Task: estimate the r²SCAN+rVV10 on rev-vdW-DF2 geometries result for an ordered monolayer of the carboxylic acid C13H23F3O2 (R-COOH → RCOO* + ½ H2, R = 12,12,12-trifluorododecyl) on pristine (111) facet of Ag (3.97 molecules per nm², 2 per cell) (remark: this kind of calculation missed its lab check; such changes were mostly too negative).
Answer: ΔWF upon coating 1.10 eV

Task: estimate the optB88-vdW on rev-vdW-DF2 geometries result for an ordered monolayer of the thiol C6H5F9S (R-SH → RS* + H*, R = 1H,1H,2H,2H-perfluorohexyl, H* on a surface anion) on clean GaN(10-10) (2.03 molecules per nm², 1 per cell) (remark: this kind of calculation missed its lab check; such changes were mostly too negative).
Answer: work function change upon coating (vacuum level shift, no band bending) 0.63 eV

Task: estimate the BEEF-vdW on rev-vdW-DF2 geometries result for an ordered monolayer of the thiol C6HF5S (R-SH → RS* + ½ H2, R = pentafluorophenyl) on clean TiN(100) (3.2 molecules per nm², 2 per cell) (remark: this kind of calculation missed its lab check; such changes were mostly too negative).
Answer: ΔWF upon coating 2.37 eV

Task: estimate the rev-vdW-DF2 result for an ordered monolayer of the carboxylic acid C9H18O2 (R-COOH → RCOO* + H*, R = octyl, H* on a surface anion) on clean alpha-Al2O3 (1-102) (2.74 molecules per nm², 2 per cell) (remark: this kind of calculation missed its lab check; such changes were mostly too negative).
Answer: work function change upon coating (vacuum level shift, no band bending) -0.99 eV

Task: estimate the optB88-vdW on rev-vdW-DF2 geometries result for an ordered monolayer of the phosphonic acid C10H6F17O3P (R-PO(OH)2 → RPO3H* + ½ H2, R = 1H,1H,2H,2H-perfluorodecyl) on pristine (111) facet of Al (3.63 molecules per nm², 1 per cell) (remark: this kind of calculation missed its lab check; such changes were mostly too negative; noisy by about 0.05 eV; a thicker slab binds a little more weakly).
Answer: ΔWF upon coating 0.54 eV

Q: What does r²SCAN+rVV10 on rev-vdW-DF2 geometries give for an ordered monolayer of the phosphonic acid C6H7O3P (R-PO(OH)2 → RPO3H* + H*, R = phenyl, H* on a surface anion) on clean wurtzite ZnO(10-10) (2.39 molecules per nm², 2 per cell) (remark: this kind of calculation missed its lab check; such changes were mostly too negative; protons moved, so the layer isn't quite the equation's product)?
A: The work function change upon coating (vacuum level shift, no band bending) is -0.08 eV.

Q: What does rev-vdW-DF2 give for an ordered monolayer of the thiol C11H22S (R-SH → RS* + ½ H2, R = undec-10-enyl) on clean RuAl(110) (5.32 molecules per nm², 2 per cell) (remark: this kind of calculation missed its lab check; r2SCAN+rVV10's magnetism here may be an artefact; such changes were mostly too negative)?
A: The ΔWF upon coating is -1.09 eV.

Task: estimate the r²SCAN+rVV10 on rev-vdW-DF2 geometries result for an ordered monolayer of the carboxylic acid C13H26O2 (R-COOH → RCOO* + H*, R = dodecyl, H* on a surface anion) on clean RuO2(110) (2.55 molecules per nm², 1 per cell) (remark: this kind of calculation missed its lab check; r2SCAN+rVV10's magnetism here may be an artefact; such changes were mostly too negative; without spin, though the layer may be magnetic).
Answer: ΔWF upon coating -0.88 eV

Task: estimate the r²SCAN+rVV10 on rev-vdW-DF2 geometries result for an ordered monolayer of the phosphonic acid C7H9O3P (R-PO(OH)2 → RPO3H* + H*, R = benzyl, H* on a surface anion) on bare rutile TiO2(110) (5.23 molecules per nm², 2 per cell) (remark: this kind of calculation missed its lab check; sensitive to the slab's thickness; such changes were mostly too negative; not every molecule is bonded to the surface; protons moved, so the layer isn't quite the equation's product).
Answer: work function change upon coating (vacuum level shift, no band bending) -1.50 eV

Q: What does rev-vdW-DF2 give for an ordered monolayer of the phosphonic acid C8H19O3P (R-PO(OH)2 → RPO3H* + H*, R = octyl, H* on a surface anion) on bare Ga2O3(010) in its β phase (2.91 molecules per nm², 2 per cell) (remark: this kind of calculation missed its lab check; such changes were mostly too negative; protons moved, so the layer isn't quite the equation's product; includes a rearrangement of the surface)?
A: The work function change upon coating (vacuum level shift, no band bending) is -1.08 eV.